1. F in place of O at the (101) twin boundary in m-HfO2, substituting for O 3.1 Å from the boundary plane, charge +1, one solute atom per 0.82 nm²: r²SCAN (remark: not checked against measurements; no finite-size charge correction) segregation energy from a substitutional site in bulk HfO2 (negative if bound) -0.07 eV